Computed values

La4ZnAl2 (R-3m), (10-11) surface, 13.4 Å film by HSE06 -> E_vac − E_F 3.0 eV
Nb4C2SiGe (P-6m2), (11-20) surface, 4.8 Å film by r2SCAN -> E_vac − E_F 4.1 eV
hexagonal Zr3PtPd2Al3(10-10) slab (P-62m, hexagonal), 17.9 Å thick by WC -> E_vac − E_F 3.2 eV
K2VBr6 (C2/m), (001) surface, 5.9 Å film by PBEsol -> E_vac − E_F 5.5 eV
LaRh2Si2N (I4/mmm), (100) surface, 4.0 Å film by r2SCAN -> E_vac − E_F 4.2 eV
trigonal TiNi2Si6(10-10) slab (P-3m1, trigonal), 9.6 Å thick by r2SCAN -> E_vac − E_F 4.9 eV
FePt3 (P63/mmc), (0001) surface, 8.9 Å film by TASK -> E_vac − E_F 5.1 eV
tetragonal CaMgIn(100) slab (P4/nmm, tetragonal), 4.4 Å thick by LDA -> E_vac − E_F 3.4 eV
Pd5Au (C2/m), (010) surface, 12.4 Å film by HSE12s -> E_vac − E_F 4.7 eV
Sc3Ru2Pt, (101) thin film, roughly 12 Å in thickness, corresponding to a {310} face of the cubic parent by HSE06 -> E_vac − E_F 3.3 eV
tetragonal TaAs2(100) slab (I4/mmm, tetragonal), 10.2 Å thick by HSE06 -> E_vac − E_F 4.4 eV
CuAl4 (R-3m), (10-11) surface, 4.9 Å film by HSE06 -> E_vac − E_F 4.2 eV
tetragonal TiNbCN(110) slab (I41md, tetragonal), 4.6 Å thick by r2SCAN+SOC -> E_vac − E_F 3.6 eV
rhombohedral SnAsSe3 (R3m, rhombohedral), 2D form, layer number N = 1 by rev-vdW-DF2 -> E_vac − E_F 5.3 eV
tetragonal Ru2Al3(110) slab (I4/mmm, tetragonal), 4.3 Å thick by r2SCAN -> E_vac − E_F 4.6 eV
HfTi6Sn4 (R-3m), (10-11) surface, 9.5 Å film by HISS -> E_vac − E_F 3.9 eV
Pd3AuSn, (001) thin film, thickness ≈ 9 Å, indices referred to the ordered cell, Sb substituted for the outermost Sn by mTASK -> E_vac − E_F 4.4 eV
trigonal Rh2Pt7(10-10) slab (P-31m, trigonal), 16.5 Å thick by HSE06 -> E_vac − E_F 5.0 eV
tetragonal NiAg2Zn5(100) slab (I4/mmm, tetragonal), 4.0 Å thick by HSE06 -> E_vac − E_F 4.1 eV
monoclinic Sn2S2SeTe (Pm, monoclinic), 2D form, 2 layers thick by PBEsol+D3(BJ) (remark: doubtful) -> E_vac − E_F 5.7 eV
cubic Rh3Ga(111) slab (Pm-3m, cubic), 10.9 Å thick by HSE06 -> E_vac − E_F 4.9 eV
NaOsO3 (Pnma), (100) surface, 8.0 Å film by HSEsol+SOC -> E_vac − E_F 5.0 eV
tetragonal Ca5Mg4Al(101) slab (P4/mmm, tetragonal), 7.6 Å thick by PBEsol -> E_vac − E_F 3.0 eV
orthorhombic MnFe2Co8Ni(010) slab (Cmm2, orthorhombic), 15.7 Å thick by HSE12 (remark: doubtful) -> E_vac − E_F 4.0 eV